| formula | symmetry | method | result |
|---|---|---|---|
| MgMnB4 | No. 55 | DFT (r2SCAN) | EFG tensor eigenvalue V_zz for Mg -0.49 ×10²¹ V/m²; asymmetry parameter of the electric field gradient at Mg 0.38; Mg NQCC (absolute value) 2.35 MHz; highest-frequency Mg NQR line 0.687 MHz; EFG tensor eigenvalue V_zz for Mn 4.20 ×10²¹ V/m²; asymmetry parameter of the electric field gradient at Mn 0.36 |
| SrLaCuSbO6 | No. 7 | r²SCAN+U | EFG tensor eigenvalue V_zz for Sr -4.46 ×10²¹ V/m²; asymmetry parameter of the electric field gradient at Sr 0.26; Sr NQCC (absolute value) 32.9 MHz; highest-frequency Sr NQR line 5.45 MHz; EFG tensor eigenvalue V_zz for La -9.14 ×10²¹ V/m²; asymmetry parameter of the electric field gradient at La 0.27 |
| Ag2MnF6 | P42/mnm | r²SCAN+U | EFG tensor eigenvalue V_zz for Ag -1.11 ×10²¹ V/m²; asymmetry parameter of the electric field gradient at Ag 0.28; EFG tensor eigenvalue V_zz for Mn -0.72 ×10²¹ V/m²; asymmetry parameter of the electric field gradient at Mn 0.85; Mn NQCC (absolute value) 5.73 MHz; highest-frequency Mn NQR line 1.55 MHz |
| RbCu3Se2 | No. 164 | r²SCAN+rVV10 | EFG tensor eigenvalue V_zz for Rb 1.11 ×10²¹ V/m²; asymmetry parameter of the electric field gradient at Rb 0.00; Rb NQCC (absolute value) 3.57 MHz; highest-frequency Rb NQR line 1.78 MHz; EFG tensor eigenvalue V_zz for Cu -7.10 ×10²¹ V/m²; asymmetry parameter of the electric field gradient at Cu 0.01 |
| AcFePuO6 | No. 149 | r²SCAN+U | EFG tensor eigenvalue V_zz for Fe 0.91 ×10²¹ V/m²; asymmetry parameter of the electric field gradient at Fe 0.00; EFG tensor eigenvalue V_zz for Ac -20.6 ×10²¹ V/m²; asymmetry parameter of the electric field gradient at Ac 0.00; EFG tensor eigenvalue V_zz for O -3.39 ×10²¹ V/m²; asymmetry parameter of the electric field gradient at O 0.90 |
| Sc3Al3C2O5 | P63/mmc | DFT (r2SCAN) | EFG tensor eigenvalue V_zz for C 0.34 ×10²¹ V/m²; asymmetry parameter of the electric field gradient at C 0.00 |
| C10H8Cl2CuN2 | No. 2 | r²SCAN+rVV10 | EFG tensor eigenvalue V_zz for Cu -9.80 ×10²¹ V/m²; asymmetry parameter of the electric field gradient at Cu 0.05; Cu NQCC (absolute value) 52.1 MHz; highest-frequency Cu NQR line 26.1 MHz |
| Fr2TiF6 | No. 164 | r²SCAN+U | EFG tensor eigenvalue V_zz for F 4.92 ×10²¹ V/m²; asymmetry parameter of the electric field gradient at F 0.13 |
| Sr3MnN3 | No. 176 | DFT (r2SCAN) | EFG tensor eigenvalue V_zz for Sr 8.49 ×10²¹ V/m²; asymmetry parameter of the electric field gradient at Sr 0.08; Sr NQCC (absolute value) 62.6 MHz; highest-frequency Sr NQR line 10.4 MHz; EFG tensor eigenvalue V_zz for Mn 1.65 ×10²¹ V/m²; asymmetry parameter of the electric field gradient at Mn 0.00 |
| SrBiMnSbO6 | No. 7 | r²SCAN+U | EFG tensor eigenvalue V_zz for Sb -5.57 ×10²¹ V/m²; asymmetry parameter of the electric field gradient at Sb 0.34; Sb NQCC (absolute value) 73.2 MHz; highest-frequency Sb NQR line 21.5 MHz |
| Ca2ZnMoO6 | No. 14 | DFT (r2SCAN) | EFG tensor eigenvalue V_zz for Ca -2.12 ×10²¹ V/m²; asymmetry parameter of the electric field gradient at Ca 0.24; Ca NQCC (absolute value) 2.09 MHz; highest-frequency Ca NQR line 0.446 MHz; EFG tensor eigenvalue V_zz for Zn -1.32 ×10²¹ V/m²; asymmetry parameter of the electric field gradient at Zn 0.28 |
| FrSr2Nb3O10 | P4/mmm | DFT (r2SCAN) | EFG tensor eigenvalue V_zz for Fr 3.17 ×10²¹ V/m²; asymmetry parameter of the electric field gradient at Fr 0.00; EFG tensor eigenvalue V_zz for Sr 1.65 ×10²¹ V/m²; asymmetry parameter of the electric field gradient at Sr 0.00; Sr NQCC (absolute value) 12.1 MHz; highest-frequency Sr NQR line 2.02 MHz |
| SrAu3Al3 | No. 11 | DFT (r2SCAN) | EFG tensor eigenvalue V_zz for Sr -2.30 ×10²¹ V/m²; asymmetry parameter of the electric field gradient at Sr 0.41; Sr NQCC (absolute value) 17.0 MHz; highest-frequency Sr NQR line 2.79 MHz |
| Ru2O5 | C2/c | DFT (r2SCAN) | EFG tensor eigenvalue V_zz for Ru 2.84 ×10²¹ V/m²; asymmetry parameter of the electric field gradient at Ru 0.84; Ru NQCC (absolute value) 31.6 MHz; highest-frequency Ru NQR line 8.57 MHz |
| Fe4Pt5Zn | No. 123 | DFT (r2SCAN) | EFG tensor eigenvalue V_zz for Zn -2.16 ×10²¹ V/m²; asymmetry parameter of the electric field gradient at Zn 0.00; Zn NQCC (absolute value) 6.36 MHz; highest-frequency Zn NQR line 1.91 MHz |
| La3Ge2S8I | No. 15 | r²SCAN+rVV10 | EFG tensor eigenvalue V_zz for Ge -2.30 ×10²¹ V/m²; asymmetry parameter of the electric field gradient at Ge 0.49; Ge NQCC (absolute value) 10.9 MHz; highest-frequency Ge NQR line 1.78 MHz; EFG tensor eigenvalue V_zz for I -18.3 ×10²¹ V/m²; asymmetry parameter of the electric field gradient at I 0.48 |
| tavorite-type Fe(SO4)(OH) | C2/c | r²SCAN+U | EFG tensor eigenvalue V_zz for Fe -7.62 ×10²¹ V/m²; asymmetry parameter of the electric field gradient at Fe 0.18; EFG tensor eigenvalue V_zz for H 4.05 ×10²¹ V/m²; asymmetry parameter of the electric field gradient at H 0.10; H NQCC (absolute value) 0.280 MHz; highest-frequency H NQR line 0.217 MHz |
| Y3Mg2 | No. 167 | DFT (r2SCAN) | EFG tensor eigenvalue V_zz for Y -2.09 ×10²¹ V/m²; asymmetry parameter of the electric field gradient at Y 0.54; EFG tensor eigenvalue V_zz for Mg 0.95 ×10²¹ V/m²; asymmetry parameter of the electric field gradient at Mg 0.00; Mg NQCC (absolute value) 4.55 MHz; highest-frequency Mg NQR line 1.37 MHz |
| Hf3Zr6N | No. 36 | DFT (r2SCAN) | EFG tensor eigenvalue V_zz for N -0.39 ×10²¹ V/m²; asymmetry parameter of the electric field gradient at N 0.69; N NQCC (absolute value) 0.192 MHz; highest-frequency N NQR line 0.177 MHz |
| K2MoBr4F2 | No. 69 | r²SCAN+U+rVV10 | EFG tensor eigenvalue V_zz for K 0.49 ×10²¹ V/m²; asymmetry parameter of the electric field gradient at K 0.34; K NQCC (absolute value) 0.720 MHz; highest-frequency K NQR line 0.367 MHz; EFG tensor eigenvalue V_zz for Mo 18.4 ×10²¹ V/m²; asymmetry parameter of the electric field gradient at Mo 0.07 |
| Ca4Ag | No. 15 | DFT (r2SCAN) | EFG tensor eigenvalue V_zz for Ag 3.20 ×10²¹ V/m²; asymmetry parameter of the electric field gradient at Ag 0.44 |
| Cs3LaPu2S6 | C2/m | r²SCAN+rVV10 | EFG tensor eigenvalue V_zz for La 7.82 ×10²¹ V/m²; asymmetry parameter of the electric field gradient at La 0.02; La NQCC (absolute value) 39.0 MHz; highest-frequency La NQR line 8.35 MHz |
| SrCa2AsCl3 | No. 123 | r²SCAN+rVV10 | EFG tensor eigenvalue V_zz for Sr -8.70 ×10²¹ V/m²; asymmetry parameter of the electric field gradient at Sr 0.00; Sr NQCC (absolute value) 64.2 MHz; highest-frequency Sr NQR line 10.7 MHz; EFG tensor eigenvalue V_zz for Ca -5.36 ×10²¹ V/m²; asymmetry parameter of the electric field gradient at Ca 0.16 |
| Sr3Ca2Ag | No. 2 | DFT (r2SCAN) | EFG tensor eigenvalue V_zz for Ag -4.13 ×10²¹ V/m²; asymmetry parameter of the electric field gradient at Ag 0.19 |